First-principles data

When the (11-20) surface of Ce2N2Se (P-3m1) (5.8 Å film) is calculated with TASK, the ionization potential is 4.1 eV.
When the (001) face of orthorhombic InKS (Cmcm, no. 63) (15.0 Å film) is calculated with DFT-LDA, the ionization potential is 3.9 eV.
When the (100) face of tetragonal NbHfAlO6 (P4_2nm, no. 102) (4.7 Å film) is calculated with rMS-RPBEl, the ionization potential is 7.5 eV.
We ran HSE06 hybrid DFT on the (110) face of monoclinic AlGa2InO6 (C2/c, no. 15) (13.0 Å film) and found that its ionization potential is 7.8 eV.
We ran DFT (PBEsol) on the (010) face of monoclinic Ga2PSb (Cm, no. 8) (10.2 Å film) and found that its ionization potential is 4.9 eV.
When a nanosheet of rhombohedral ThOHCl (R-3m, no. 166) (1 layer) is calculated with rVV10, the ionization potential is 8.1 eV.
When the (10-10) face of trigonal Co2CdF6 (P-31m, no. 162) (13.4 Å film) is calculated with r2SCAN+rVV10 (remark: doubtful: the run may have ended in a false, metastable or unconverged electronic or spin state), the ionization potential is 5.4 eV.
When the (11-20) surface of Cd4ZnSSe4 (R3m) (8.4 Å film) is calculated with DFT-LDA, the ionization potential is 5.9 eV.
We ran HISS+SOC on a sheet of WTe2 (P-6m2) (1 layer) and found that its ionization potential is 4.7 eV.
When the (100) face of monoclinic CuAuRb2Te2 (C2/m, no. 12) (8.0 Å film) is calculated with DFT-LDA, the ionization potential is 3.7 eV.
We ran HSE06 hybrid DFT on a nanosheet of orthorhombic Ge2SeTe (Pmc2_1, no. 26) (2 layers) (remark: doubtful: the cells may differ in a second way, such as a distortion that only some of them made, so their differences needn't come from the stated change) and found that its ionization potential is 4.4 eV.
When the (11-20) face of rhombohedral TlLaSSe (R3m, no. 160) (4.3 Å film) is calculated with r2SCAN meta-GGA, the ionization potential is 5.0 eV.
We ran PBEsol+D3 on the (010) face of monoclinic In5P2As2Sb (Cm, no. 8) (8.6 Å film) and found that its ionization potential is 4.9 eV.
When the (10-11) face of trigonal Mg2SrH6 (P-31m, no. 162) (10.0 Å film) is calculated with HSE06 hybrid DFT (remark: doubtful: the run may have ended in a false, metastable or unconverged electronic or spin state), the ionization potential is 6.0 eV.
When the (010) face of monoclinic NiRb4O4 (C2/m, no. 12) (12.7 Å film) is calculated with HSE06 hybrid DFT (remark: doubtful: this k-mesh is coarse for a metal), the ionization potential is 4.4 eV.
We ran r2SCAN meta-GGA on the (11-20) face of rhombohedral HgCaBr2 (R-3m, no. 166) (14.5 Å film) and found that its ionization potential is 5.2 eV.
When the (010) face of orthorhombic MgSrBaAs2 (Cmc2_1, no. 36) (17.3 Å film) is calculated with HSE06 hybrid DFT, the ionization potential is 3.0 eV.
When the (100) face of orthorhombic Zn2MgS2Se (Imm2, no. 44) (7.8 Å film) is calculated with BEEF-vdW, the ionization potential is 6.3 eV.
When the (100) surface of Cs2CdGeTe4 (I-42m) (4.5 Å film) is calculated with r2SCAN+D3(BJ), the ionization potential is 5.2 eV.
When the (11-20) face of rhombohedral Cd3Mg2S4Te (R3m, no. 160) (8.3 Å film) is calculated with optB88-vdW, the ionization potential is 5.7 eV.
When the (001) face of orthorhombic AlSiP3 (Pnma, no. 62) (12.1 Å film) is calculated with r2SCAN meta-GGA, the ionization potential is 5.3 eV.
We ran DFT (PBEsol) on the (100) face of orthorhombic Ag2GeS2Te (Imm2, no. 44) (4.1 Å film) and found that its ionization potential is 5.2 eV.
When the (010) face of orthorhombic Na5RbAs2 (Immm, no. 71) (8.9 Å film) is calculated with r2SCAN+D3(BJ), the ionization potential is 2.7 eV.
When the (010) face of orthorhombic Sr2SiO4 (Fddd, no. 70) (5.1 Å film) is calculated with r2SCAN+D3(BJ)-ATM, the ionization potential is 5.3 eV.